Simulation summary

ordered LaPt2Ga1.5Al0.5 (space group P-4m2, no. 115), neutral platinum antisite on the lanthanum site (Pt(La)), periodic cell with 30 atoms / SOGGA / density of states within about 0.4 eV of the Fermi energy: 0.604 states/eV per atom
Sn5HgSe6 (space group C2/m, no. 12), neutral selenium vacancy defect (v(Se)) (site 1 of 2), periodic cell with 36 atoms / HSE / density of states within about 0.4 eV of the Fermi energy: 0.113 states/eV per atom
Hf2ZrCo (space group Cmc21) / r2SCAN+rVV10 / density of states within about 0.4 eV of the Fermi energy: 1.107 states/eV per atom / enthalpy of mixing ΔH_mix from the Cmcm end members Zr3Co and Hf3Co: 5.111 meV atom⁻¹
Ta8Nb (space group I4/mmm), neutral O interstitial, 27-atom cell, Nb-rich / r2SCAN+rVV10 (remark: doubtful: it includes the strain energy of another functional's geometry) / formation enthalpy: -4.4 eV
ordered Mg0.75Hg0.25Te (space group P-43m, no. 215), antimony-for-tellurium substitution (Sb(Te)), 1/16 substitution / mBJ / calculated maximum bandgap in the neighbourhood of the Fermi energy: 1.591 eV / calculated HOMO-LUMO gap: 0.000 eV
ScAu2Si(001) slab (space group Cmcm, no. 63), 10.4-Å-thick slab / r²SCAN / E_surf: 1.5 J m-2
VCr2(001) slab (space group I4/mmm, no. 139), 8.6-Å-thick slab / LDA / E_vac − EF: 4.0 eV
TiMo3 (space group Cmmm, no. 65), neutral molybdenum vacancy defect (v(Mo)) (next to 6 Mo and 2 Ti), periodic cell with 36 atoms / HISS / density of states within about 0.4 eV of the Fermi energy: 0.651 states/eV per atom
T2-Ta5B2Si (space group I4/mcm, no. 140) / r²SCAN / a: 6.215 Å / cell parameter along the c axis: 11.55 Å
Rb4OBr2 (space group I4/mmm, no. 139) / PBE0-1/3 / calculated energy gap: 3.1 eV
AuGa(100) slab (space group Pnma, no. 62), 6.1-Å-thick slab / GGA-PBEsol / E_vac − EF: 4.4 eV
ScPd4Au(100) slab (space group Cmmm, no. 65), 4.0-Å-thick slab / r²SCAN / E_surf: 1.7 J m-2
Pt3B2(10-10) slab (space group R-3c, no. 167), 3.4-Å-thick slab / GGA-PBEsol / E_vac − EF: 5.1 eV
In4Ga2AlAs7 (space group Cm, no. 8), neutral arsenic vacancy defect (v(As)) (site 1 of 7), relative to the pure elements, supercell of 42 atoms / PET-OMat-S+D3(BJ) (machine-learned potential) / formation enthalpy: 1.9 eV
Zr2TiN2(010) slab (space group C2/m, no. 12), 4.6-Å-thick slab / GGA-PBEsol / E_vac − EF: 3.1 eV
ZnIn2 (space group Fm-3m), Ge substituting for In, 1 in 16 / r2SCAN+SOC (remark: doubtful) / density of states within about 0.4 eV of the Fermi energy: 0.301 states/eV per atom